First-principles data

Na2TaNbO6 (Amm2)
functional: SevenNet-0 (machine-learned potential)
G_Hill: 14.71 GPa
Young's modulus (Voigt–Reuss–Hill average): 40.60 GPa